Simulation summary

We ran PBE+U on K2Mn3GaO8 (space group C2/m) and found that its net spin moment is 0.71 μB per atom.

When SnMgO₂ (space group P2₁/m, #11) (under uniaxial strain of -0.5% in the [010] direction) is calculated with DFT (PBEsol), the maximum distance from Mg to its first-shell neighbors is 2.023 Å and the avg. transverse strain ε_T is 0.102 %.